[vdW-DF-C09] TiBi2FeO6 (space group R-3): density of states within about 0.2 eV of the Fermi level = 0.389 states/eV per atom, spin polarisation near the Fermi level = -94.94 %, largest spin moment on one atom = 3.561 μB
[HSE12] tetragonal NiCr3N (space group No. 115), constrained to the Cr3PtN lattice: theoretical band gap = 0.00 eV
[mBEEF] tetragonal NiCoV2Si2 (space group No. 115) (remark: doubtful: it includes the strain energy of another functional's geometry): energy of formation = -0.42 eV/atom
[PBEsol] orthorhombic ReW5Ta (space group No. 42): density of states within about 0.2 eV of the Fermi level = 0.604 states/eV per atom, shear modulus (Hill average) = 137.8 GPa, Young's modulus (Hill average) = 360.4 GPa, Poisson's ratio (Hill average) = 0.308, longitudinal speed of sound in a polycrystal = 5.065 km/s, transverse speed of sound in a polycrystal = 2.668 km/s
[r²SCAN+rVV10] monoclinic Mn6S4SeTe (space group No. 8) (remark: not the ground state; doubtful: it includes the strain energy of another functional's geometry): energy of formation = -0.93 eV/atom
[SevenNet-0 (machine-learned potential)] tetragonal Ga2S2Te (space group No. 109): volume = 27.1 Å³/atom
[r2SCAN] KRbCd2Sb2Cl12 (space group C2), on the lattice of KRbCd2Ir2Cl12: mean electron mass = 1.76 m_e
[rVV10] C11H15AgCl2N2O2 (space group P1) (remark: doubtful: the cell isn't fully relaxed): mean electron mass = 5.34 m_e
[PBEsol] rhombohedral Co3AgNbTa (space group No. 160): energy of formation = 0.12 eV/atom
[PBEsol+DMFT] trigonal Mo3VSe6Te2 (space group No. 156): largest lasting moment of a d shell in the paramagnet = 0.686 μB, largest instantaneous moment of a d shell = 1.953 μB, mass enhancement of the quasiparticles = 1.616
[PET-OMat-S+D3(BJ) (machine-learned potential)] trigonal Ga7InTe2Se6 (space group No. 156), (0001) biaxial strain, ε = +0.8%: volume = 26.7 Å³/atom
[PBEsol] tetragonal Fe2VCSn (space group No. 123) (remark: not the ground state): density of states within about 0.2 eV of the Fermi level = 0.946 states/eV per atom, spin polarisation near the Fermi level = -6.36 %, shear modulus (Hill average) = 100.2 GPa, Young's modulus (Hill average) = 249.9 GPa, elastic constant C11 = 316.2 GPa, elastic constant C12 = 63.88 GPa
[r2SCAN] monoclinic AgScCa2S4 (space group No. 10), [100] axis strained uniaxially by +1.2%: volume = 21.2 Å³/atom
[SevenNet-0 (machine-learned potential)] tetragonal Ga2HgRhSr (space group No. 123): volume = 25.3 Å³/atom
[HSE06] monoclinic Co5MoTaW (space group No. 8): density of states within about 0.2 eV of the Fermi level = 0.481 states/eV per atom
[r2SCAN] tetragonal ZrGe2 (space group No. 139): energy of formation = -0.31 eV/atom
[PBEsol] Ge-I: bulk modulus = 68 GPa; vs expt.: bulk modulus = 75 GPa (diamond, 300 K)
[PBEsol+DMFT] tetragonal Fe5BSi2 (space group No. 140): largest lasting moment of a d shell in the paramagnet = 1.019 μB, largest instantaneous moment of a d shell = 1.948 μB, mass enhancement of the quasiparticles = 2.186
[SCAN] tetragonal YO2 (space group No. 136): density of states within about 0.2 eV of the Fermi level = 1.776 states/eV per atom
[PET-OMat-S (machine-learned potential)] rhombohedral Ge4SnS2Se3 (space group No. 166): elastic constant C44 = 47.33 GPa, Poisson's ratio (Hill average) = 0.261, longitudinal speed of sound in a polycrystal = 4.270 km/s, transverse speed of sound in a polycrystal = 2.428 km/s, elastic Debye temperature = 284.2 K
[MACE-MPA-0 (machine-learned potential)] Hf2Pt2Co2ZnGa (space group P-4m2): volume = 15.1 Å³/atom
[MACE-MPA-0 (machine-learned potential)] rhombohedral PdCoGe2Si2 (space group No. 166): bulk modulus = 127 GPa
[GAM] rhombohedral Al4CuRu2 (space group No. 166): density of states within about 0.2 eV of the Fermi level = 0.554 states/eV per atom
[PBEsol] tetragonal USiS (space group No. 129), (001) biaxial strain, ε = +1.6%: strain normal to the (001) plane = -0.677 %